Computed values

HISS predicts that VWIr₂ (Imma) (remark: doubtful: it includes the strain energy of another functional's geometry) has an energy of mixing ΔE_mix (reference states: VIr and WIr, both in space group Cmmm) of 20.45 meV/atom.